DFT results

Q: What does DFT-PBEsol give for a Mg2Al7(2-1-12) slab (P-31m, #162)?
A: The surface energy is 0.93 J m-2.

Task: estimate the r²SCAN+rVV10 result for an YbB12(210) slab (Fm-3m, #225).
Answer: surface energy 3.04 J m-2

Q: What does DFT-r2SCAN give for a Ba24Zr5ReO36(01-11) slab (P-3, #147) (remark: may be polar)?
A: The surface energy is 0.83 J m-2.

Q: What does r²SCAN+rVV10 give for a theta-Al2O3(100) slab?
A: The surface energy is 1.00 J m-2.
When Al2O3 (phase not stated) is measured, the mean surface energy is 0.905 J/m² (face).

Q: What does r²SCAN+rVV10 give for the (041) surface of Y3PtO (Cmcm)?
A: The surface energy is 1.28 J m-2.

Q: What does DFT-r2SCAN give for a BaLaCuTe3(012) slab (Pnma, #62) (remark: perhaps lowered by a distortion)?
A: The surface energy is 0.43 J m-2.

Q: What does DFT-r2SCAN give for a LiTi2S4(311) slab (C2/m, #12)?
A: The surface energy is 0.41 J m-2.

Task: estimate the DFT-r2SCAN result for a G-La2Si2O7(101) slab.
Answer: surface energy 0.99 J m-2

Task: estimate the r²SCAN+rVV10 result for an YAgTe2(102) slab (P-42_1m, #113).
Answer: surface energy 0.58 J m-2

Q: What does r²SCAN+rVV10 give for an ordered BaHf0.25Ti0.75O3(310) slab (I4mm, #107)?
A: The surface energy is 1.43 J m-2.

Q: What does r²SCAN+rVV10 give for the (001) surface of LaRuGe (P4/nmm)?
A: The surface energy is 0.59 J m-2.

Q: What does DFT-r2SCAN give for the (01-18) surface of Pd4Ag (R-3m)?
A: The surface energy is 1.47 J m-2.

Q: What does DFT-r2SCAN give for an Y2InGaGe(031) slab (Pmc2_1, #26)?
A: The surface energy is 1.13 J m-2.

Task: estimate the DFT-r2SCAN result for the (100) surface of LaAg5F8 (I-4m2).
Answer: surface energy 0.39 J m-2

Q: What does DFT-r2SCAN give for a Mn2Ir(131) slab (Cmmm, #65)?
A: The surface energy is 2.09 J m-2.

Q: What does DFT-r2SCAN give for a SmCuW2O8(10-1) slab (P-1, #2)?
A: The surface energy is 0.58 J m-2.